First-principles data

compound & space group & method & remark & result \\
\hline
GaGeS3 & C2/m & r²SCAN+rVV10 shifted to the HSE06 gap & - & calculated energy difference ΔE (absorption onset minus band gap) 0.42 eV; threshold energy for direct absorption of 10 per micrometer 3.40 eV; α_dir(589 nm) 0.00 per μm; ideal solar cell efficiency for a 0.5 μm thick absorber with direct absorption only 7.4 % \\
ScTlTe2 & P63/mmc & r²SCAN shifted to the HSE06 gap + spin-orbit coupling & - & calculated energy difference ΔE (absorption onset minus band gap) 1.30 eV; threshold energy for direct absorption of 10 per micrometer 2.24 eV; α_dir(589 nm) 7.6 per μm; ideal solar cell efficiency for a 0.5 μm thick absorber with direct absorption only 1.5 % \\
TlRuH2Cl8 & P-1 & r²SCAN+rVV10 shifted to the HSE06 gap & - & calculated energy difference ΔE (absorption onset minus band gap) 0.38 eV; threshold energy for direct absorption of 10 per micrometer 2.91 eV; α_dir(589 nm) 0.22 per μm; ideal solar cell efficiency for a 0.5 μm thick absorber with direct absorption only 11.0 % \\
CsTaI6 & C2/c & r²SCAN shifted to the HSE06 gap + spin-orbit coupling & - & calculated energy difference ΔE (absorption onset minus band gap) 0.09 eV; threshold energy for direct absorption of 10 per micrometer 1.70 eV; α_dir(589 nm) 28 per μm; ideal solar cell efficiency for a 0.5 μm thick absorber with direct absorption only 31.0 % \\
MoCuRbCl6 & C2 & r²SCAN+U+rVV10 shifted to the HSE06 gap & - & calculated energy difference ΔE (absorption onset minus band gap) 0.09 eV; threshold energy for direct absorption of 10 per micrometer 2.22 eV; α_dir(589 nm) 4.5 per μm; ideal solar cell efficiency for a 0.5 μm thick absorber with direct absorption only 20.1 % \\
CuLa2NaS4 & Cmcm & r²SCAN+rVV10 shifted to the HSE06 gap & - & calculated energy difference ΔE (absorption onset minus band gap) 0.29 eV; threshold energy for direct absorption of 10 per micrometer 3.55 eV; α_dir(589 nm) 0.00 per μm; ideal solar cell efficiency for a 0.5 μm thick absorber with direct absorption only 11.4 % \\
Ag2LaKSb2 & P-3m1 & r²SCAN+rVV10 shifted to the HSE06 gap & - & calculated energy difference ΔE (absorption onset minus band gap) 1.08 eV; threshold energy for direct absorption of 10 per micrometer 1.61 eV; α_dir(589 nm) 30 per μm; ideal solar cell efficiency for a 0.5 μm thick absorber with direct absorption only 0.7 % \\
ScCe2Li3Se6 & C2/m & r²SCAN shifted to the HSE06 gap & - & calculated energy difference ΔE (absorption onset minus band gap) 0.57 eV; threshold energy for direct absorption of 10 per micrometer 4.85 eV; α_dir(589 nm) 0.00 per μm; ideal solar cell efficiency for a 0.5 μm thick absorber with direct absorption only 3.2 % \\
ZrDy3Cs3S8 & R-3m & r²SCAN+rVV10 shifted to the HSE06 gap & 4f levels left out & calculated energy difference ΔE (absorption onset minus band gap) 0.38 eV; threshold energy for direct absorption of 10 per micrometer 3.47 eV; α_dir(589 nm) 0.00 per μm; ideal solar cell efficiency for a 0.5 μm thick absorber with direct absorption only 4.1 % \\
Sc3SeI4Cl3 & P3m1 & r²SCAN+rVV10 shifted to the HSE06 gap & - & calculated energy difference ΔE (absorption onset minus band gap) 0.14 eV; threshold energy for direct absorption of 10 per micrometer 3.52 eV; α_dir(589 nm) 0.00 per μm; ideal solar cell efficiency for a 0.5 μm thick absorber with direct absorption only 6.0 % \\
PaScS3 & Cmcm & r²SCAN shifted to the HSE06 gap & - & calculated energy difference ΔE (absorption onset minus band gap) 0.64 eV; threshold energy for direct absorption of 10 per micrometer 0.87 eV; α_dir(589 nm) 37 per μm; ideal solar cell efficiency for a 0.5 μm thick absorber with direct absorption only 1.0 % \\
Co2ZrHfSb2 & Pm & r²SCAN shifted to the HSE06 gap & - & calculated energy difference ΔE (absorption onset minus band gap) 0.72 eV; threshold energy for direct absorption of 10 per micrometer 2.32 eV; α_dir(589 nm) 0.14 per μm; ideal solar cell efficiency for a 0.5 μm thick absorber with direct absorption only 12.1 % \\
AuCs2F6 & I4/mmm & r²SCAN shifted to the HSE06 gap & - & calculated energy difference ΔE (absorption onset minus band gap) 0.03 eV; threshold energy for direct absorption of 10 per micrometer 5.24 eV; α_dir(589 nm) 0.00 per μm; ideal solar cell efficiency for a 0.5 μm thick absorber with direct absorption only 6.8 % \\
AcUZrS6 & P-31c & r²SCAN+rVV10 shifted to the HSE06 gap & - & calculated energy difference ΔE (absorption onset minus band gap) 0.54 eV; threshold energy for direct absorption of 10 per micrometer 3.43 eV; α_dir(589 nm) 0.00 per μm; ideal solar cell efficiency for a 0.5 μm thick absorber with direct absorption only 4.6 % \\
V3MgO4F4 & Pm & r²SCAN+U shifted to the HSE06 gap & - & calculated energy difference ΔE (absorption onset minus band gap) 0.01 eV; threshold energy for direct absorption of 10 per micrometer 1.96 eV; α_dir(589 nm) 9.4 per μm; ideal solar cell efficiency for a 0.5 μm thick absorber with direct absorption only 26.1 % \\
RbMg2Cd2Sb3 & P-4m2 & r²SCAN+rVV10 shifted to the HSE06 gap & - & calculated energy difference ΔE (absorption onset minus band gap) 0.56 eV; threshold energy for direct absorption of 10 per micrometer 2.13 eV; α_dir(589 nm) 8.6 per μm; ideal solar cell efficiency for a 0.5 μm thick absorber with direct absorption only 19.5 % \\
PaPdTlS3 & Cmcm & r²SCAN+rVV10 shifted to the HSE06 gap & - & calculated energy difference ΔE (absorption onset minus band gap) 0.39 eV; threshold energy for direct absorption of 10 per micrometer 1.86 eV; α_dir(589 nm) 26 per μm; ideal solar cell efficiency for a 0.5 μm thick absorber with direct absorption only 21.8 % \\
BiPoI & P3m1 & r²SCAN+rVV10 shifted to the HSE06 gap & - & calculated energy difference ΔE (absorption onset minus band gap) 0.15 eV; threshold energy for direct absorption of 10 per micrometer 1.89 eV; α_dir(589 nm) 20 per μm; ideal solar cell efficiency for a 0.5 μm thick absorber with direct absorption only 29.0 % \\
FeCdTl2F6 & Immm & r²SCAN+U shifted to the HSE06 gap & - & calculated energy difference ΔE (absorption onset minus band gap) 2.28 eV; threshold energy for direct absorption of 10 per micrometer 5.11 eV; α_dir(589 nm) 0.00 per μm; ideal solar cell efficiency for a 0.5 μm thick absorber with direct absorption only 0.4 % \\
BiSnSr2P & P21/m & r²SCAN+rVV10 shifted to the HSE06 gap & - & calculated energy difference ΔE (absorption onset minus band gap) 0.43 eV; threshold energy for direct absorption of 10 per micrometer 1.69 eV; α_dir(589 nm) 34 per μm; ideal solar cell efficiency for a 0.5 μm thick absorber with direct absorption only 13.6 % \\
Pu2CuBa3O9 & C2/m & r²SCAN shifted to the HSE06 gap & - & calculated energy difference ΔE (absorption onset minus band gap) 0.21 eV; threshold energy for direct absorption of 10 per micrometer 3.38 eV; α_dir(589 nm) 0.00 per μm; ideal solar cell efficiency for a 0.5 μm thick absorber with direct absorption only 5.3 % \\
CaNaSb & P-62m & r²SCAN+rVV10 shifted to the HSE06 gap & - & calculated energy difference ΔE (absorption onset minus band gap) 0.56 eV; threshold energy for direct absorption of 10 per micrometer 2.47 eV; α_dir(589 nm) 2.4 per μm; ideal solar cell efficiency for a 0.5 μm thick absorber with direct absorption only 19.9 % \\
TaCs2Br2Cl4 & I4/mmm & r²SCAN+rVV10 shifted to the HSE06 gap & - & calculated energy difference ΔE (absorption onset minus band gap) 0.41 eV; threshold energy for direct absorption of 10 per micrometer 1.59 eV; α_dir(589 nm) 0.00 per μm; ideal solar cell efficiency for a 0.5 μm thick absorber with direct absorption only 7.5 % \\
MgInGaSe4 & I-4 & r²SCAN+rVV10 shifted to the HSE06 gap & - & calculated energy difference ΔE (absorption onset minus band gap) 0.03 eV; threshold energy for direct absorption of 10 per micrometer 3.51 eV; α_dir(589 nm) 0.00 per μm; ideal solar cell efficiency for a 0.5 μm thick absorber with direct absorption only 8.7 % \\
CaSn4Te5 & Immm & r²SCAN shifted to the HSE06 gap + spin-orbit coupling & - & calculated energy difference ΔE (absorption onset minus band gap) 0.25 eV; threshold energy for direct absorption of 10 per micrometer 1.06 eV; α_dir(589 nm) 95 per μm; ideal solar cell efficiency for a 0.5 μm thick absorber with direct absorption only 9.4 % \\
OsTl3Br2Cl6 & C2/m & r²SCAN+rVV10 shifted to the HSE06 gap & - & calculated energy difference ΔE (absorption onset minus band gap) 0.14 eV; threshold energy for direct absorption of 10 per micrometer 0.91 eV; α_dir(589 nm) 6.6 per μm; ideal solar cell efficiency for a 0.5 μm thick absorber with direct absorption only 20.7 % \\
PaBaTlS4 & I4mm & r²SCAN+rVV10 shifted to the HSE06 gap & - & calculated energy difference ΔE (absorption onset minus band gap) 0.67 eV; threshold energy for direct absorption of 10 per micrometer 3.01 eV; α_dir(589 nm) 0.00 per μm; ideal solar cell efficiency for a 0.5 μm thick absorber with direct absorption only 6.2 % \\
Rb3Sn2Br4Cl3 & Imm2 & r²SCAN+rVV10 shifted to the HSE06 gap & - & calculated energy difference ΔE (absorption onset minus band gap) 0.00 eV; threshold energy for direct absorption of 10 per micrometer 2.81 eV; α_dir(589 nm) 0.00 per μm; ideal solar cell efficiency for a 0.5 μm thick absorber with direct absorption only 18.4 % \\
Al4CdAs4S & R3m & r²SCAN shifted to the HSE06 gap & - & calculated energy difference ΔE (absorption onset minus band gap) 0.30 eV; threshold energy for direct absorption of 10 per micrometer 3.55 eV; α_dir(589 nm) 0.00 per μm; ideal solar cell efficiency for a 0.5 μm thick absorber with direct absorption only 10.9 % \\
CrNiO3 & P-1 & r²SCAN+U shifted to the HSE06 gap & - & calculated energy difference ΔE (absorption onset minus band gap) 0.08 eV; threshold energy for direct absorption of 10 per micrometer 2.13 eV; ideal solar cell efficiency for a 0.5 μm thick absorber with direct absorption only 20.1 % \\
NbCs2SBr5 & I4mm & r²SCAN+rVV10 shifted to the HSE06 gap & - & calculated energy difference ΔE (absorption onset minus band gap) 0.46 eV; threshold energy for direct absorption of 10 per micrometer 3.28 eV; α_dir(589 nm) 0.00 per μm; ideal solar cell efficiency for a 0.5 μm thick absorber with direct absorption only 7.3 % \\
IrBaF6 & R-3m & r²SCAN shifted to the HSE06 gap & - & calculated energy difference ΔE (absorption onset minus band gap) 0.08 eV; threshold energy for direct absorption of 10 per micrometer 2.34 eV; α_dir(589 nm) 0.00 per μm; ideal solar cell efficiency for a 0.5 μm thick absorber with direct absorption only 6.3 % \\